First-principles data

| Compound | Symmetry | Case | Theory | Remark | Ionisation energy [eV] |
|---|---|---|---|---|---|
| lanthanum scandium chromium sulfide (La$_2$ScCrS$_6$) | P2$_1$/c | (010) facet, outermost layer S, subsurface S and La, from the bulk band edges | r2SCAN | - | 6.22 |
| Ba$_2$F$_2$O$_2$Zn | I4/mmm | (105) facet, outermost layer a half-occupied layer of O, subsurface BaF, from the bulk band edges | r2SCAN | - | 2.68 |
| tetragonal yttrium oxyfluoride | - | (100) facet, outermost layer YOF, subsurface YOF, from the bulk band edges | r2SCAN | - | 5.57 |
| niobium vanadium oxide (Nb$_2$VO$_6$) | P4$_2$/mnm | (100) facet, outermost layer 3 O, subsurface Nb$_2$V, from the bulk band edges | r2SCAN | - | 5.22 |
| C$_{20}$H$_{24}$N$_2$O$_{14}$Rb$_2$ | P-1 | (010) facet, outermost layer H, subsurface 2 H, from the bulk band edges | r2SCAN+rVV10 | - | 6.29 |
| BaCaCuO3 | C2/m | (001) surface, ending in Ba over O, from the bulk band edges | HSE06 | The ionisation energy lies outside the usual range, so it may be wrong | 2.23 |
| C9H11ClCuN6 | Pmn21 | (100) surface, ending in H over H, CN, 2 C, 2 H, N and CuC3N2H3Cl, from the bulk band edges | HSE06 | - | 3.35 |
| Ga8BiAs7 | F-43m | (110) surface, ending in Ga4BiAs3 over Ga, from the bulk band edges | HSE06 | - | 4.87 |